Calculated properties

[ωB97X-D3(BJ)] gas-phase ligand exchange Al(CH3CH(CH3)O)(CH3)2 + GeH4 → AlH(CH3)2 + GeH3OCH(CH3)2: reaction entropy change ΔS at 298 K and a pressure of 1 bar = 20.0 J/(mol K), ΣZPE(products) − ΣZPE(reactants) = -1.3 kJ mol⁻¹
[PBEsol ΔSCF on r2SCAN+rVV10 geometries] (101) face of alpha-cristobalite SiO2 carrying 4.9 hydroxyls per square nanometre as single silanols, N atom (in C7H14HfN3; bonded to 2 H, N and Hf) of the adsorbed product of the step O-Hf(C5H5)(NMe2)2* + N2H4 → O-Hf(C5H5)(NMe2)(NHNH2)* + HNMe2 (earlier: HfCp(NMe2)3 binds at O-H and loses NMe2 as HNMe2), surface coverage 0.61 nm⁻² (remark: not checked against measurements; the product may have lower forms): N 1s core-level shift (CLS) from the line of N with bonds to 2 H and to N in gas-phase N2H4 = 0.76 eV
[HSE06-D3//r2SCAN+rVV10] F2 adsorbed on Si(111), with one Cl on each top Si atom, coverage 0.87 per nm², intact (remark: not checked against measurements; at best metastable, as a reacted form is lower in r2SCAN+rVV10): E_slab+ads − E_slab − E_ads,free = -0.03 eV
[HSE06 on r2SCAN geometries] In-Ga-Zn oxide (amorphous, 3:2:1 metal atomic ratio), O atom (bonded to 2 In and 1 Ga; to 2 In, 1 Ga and 1 Zn without the defect; 3.64 Å from the defect) at interstitial H (charge -1; as a hydroxyl; nearest metals Ga at 2.3 Å, Ga at 2.5 Å, In at 2.6 Å, In at 3.1 Å and In at 3.2 Å) (remark: such values missed their lab check; a learned potential made the glass; metals trap two of the electrons, and in HSE06 such forms are almost never as stable as charge +1; includes a lasting rearrangement of the glass): ¹⁷O QCC (C_Q) = -4.52 MHz